CoP₃Si₃ (P2₁, #4), p-type carriers
functional: r²SCAN+SOC
remark: The undoped crystal's own electrons and holes change the coefficient by 10 μV/K or more up to 10¹⁸ per cm³ at 900 K, and the second set's often at heavier doping and lower temperature too. Those values hang on the gap, and on giving electrons and holes the same relaxation time. r2SCAN usually makes a gap too narrow. HSE06 gives these bands a gap of 1.87 eV
Seebeck coefficient at 600 K and a carrier concentration of 1e+18 cm⁻³: 735 μV/K
Seebeck coefficient at 600 K and a carrier concentration of 1e+19 cm⁻³: 536 μV/K
Seebeck coefficient at 600 K and a carrier concentration of 1e+20 cm⁻³: 339 μV/K
Seebeck coefficient at 600 K and a carrier concentration of 1e+21 cm⁻³: 146 μV/K

Ba₃STe₂ (P-3m1, #164), electrons as charge carriers
functional: r²SCAN+SOC
Seebeck coefficient at 600 K and a carrier concentration of 1e+18 cm⁻³: -586 μV/K
Seebeck coefficient at 600 K and a carrier concentration of 1e+19 cm⁻³: -388 μV/K
Seebeck coefficient at 600 K and a carrier concentration of 1e+20 cm⁻³: -199 μV/K
Seebeck coefficient at 600 K and a carrier concentration of 1e+21 cm⁻³: -58 μV/K

Al₂As₂Ba (P2₁/c, #14), electrons as charge carriers
functional: r²SCAN+SOC
Seebeck coefficient at 600 K and a carrier concentration of 1e+18 cm⁻³: -626 μV/K
Seebeck coefficient at 600 K and a carrier concentration of 1e+19 cm⁻³: -429 μV/K
Seebeck coefficient at 600 K and a carrier concentration of 1e+20 cm⁻³: -240 μV/K
Seebeck coefficient at 600 K and a carrier concentration of 1e+21 cm⁻³: -90 μV/K

AuMgO₂ (Cmmm, #65), electrons as charge carriers
functional: r²SCAN+SOC
remark: The undoped crystal's own electrons and holes change the coefficient by 10 μV/K or more up to 10²¹ per cm³ at 300 K, up to 10²¹ at 600 K and up to 10²¹ at 900 K, and the second set's often at heavier doping and lower temperature too. Those values, of which some even have their sign reversed, hang on the overlap, and on giving electrons and holes the same relaxation time. r2SCAN can close a real gap. HSE06 gives these bands a gap of 0.37 eV
Seebeck coefficient at 600 K and a carrier concentration of 1e+18 cm⁻³: 1 μV/K
Seebeck coefficient at 600 K and a carrier concentration of 1e+19 cm⁻³: 0 μV/K
Seebeck coefficient at 600 K and a carrier concentration of 1e+20 cm⁻³: -7 μV/K
Seebeck coefficient at 600 K and a carrier concentration of 1e+21 cm⁻³: -48 μV/K